| Compound | Symmetry | System | Theory | Remark | Result | measured |
|---|---|---|---|---|---|---|
| LuPt5As | P4/mmm | - | r2SCAN | - | V/N 17 Å³ per atom | - |
| NbV2Ga2 | C2/m | (001) surface, 9.7 Å film | HSE03 | - | calculated bandgap energy 0.0 eV | - |
| Ga5ScN6 | #12 | - | r2SCAN | - | me* 0.38 m_0 | - |
| Hf4Ta2Al3C3 | #15 | - | LDA | - | density of states N(E) averaged over approximately EF ± 0.4 eV 0.335 states/eV per atom | - |
| CdGeAsP | P1 | - | PBEsol | - | D_calc 5.006 g/cm^3; average distance from each atom to its closest neighbor 2.409 Å; average nearest-neighbor distance around P (CN = 4) 2.464 Å; average nearest-neighbor distance around As (CN = 4) 2.545 Å | - |
| Co2Pd3Ni4 | C2/m | (001) surface, 22.0 Å film | PBEsol | - | density of states N(E) averaged over approximately EF ± 0.2 eV 1.198 states/eV per atom; near-EF spin polarization -74.10 %; maximum atom-resolved spin moment 2.059 μB | - |
| Hf3Pt2Ag3 | P-62m | - | r2SCAN+rVV10 | - | calculated bandgap energy 0.0 eV | - |
| IrAl3 | Pnma | Si substituting for Al (site 1 of 2), 1 in 24 | HSE06 | - | density of states N(E) averaged over approximately EF ± 0.4 eV 0.200 states/eV per atom | - |
| SrAu4Sn | #216 | neutral Sn vacancy, 24-atom cell, chemical potentials of the pure elements | AM05 | doubtful: it includes the strain energy of another functional's geometry | formation enthalpy 0.6 eV | - |
| LiScTiRuO6 | #4 | - | vdW-DF | - | magnetic moment per atom 0.2 Bohr magnetons per atom | - |
| YSc2Pd3 (110) | #123 | 9.4-Å-thick slab | HSE06 | - | E_vac − EF 3.3 eV | - |
| molybdenum mononitride | #156 | Br incorporated on the N sublattice, 1 out of 18 | WC | - | density of states N(E) averaged over approximately EF ± 0.4 eV 0.571 states/eV per atom | - |
| V2PtSi2 | #127 | Hf incorporated on the vanadium sublattice, 1 out of 12 | PBEsol | - | density of states N(E) averaged over approximately EF ± 0.4 eV 0.740 states/eV per atom | - |
| Ni7Al3 (010) | #12 | 3.6-Å-thick slab | HSE06 | - | density of states N(E) averaged over approximately EF ± 0.2 eV 0.413 states/eV per atom | - |
| galena (lead sulfide) | #225 | - | HSE06 | - | calculated bandgap energy 0.9 eV | band gap = 0.41 eV (cubic, 298 K) |
| Co4Ni5 | #139 | - | MACE-MPA-0 (machine-learned potential) | - | lowest zone-center optical phonon frequency (negative if imaginary) 166.7 1/cm | - |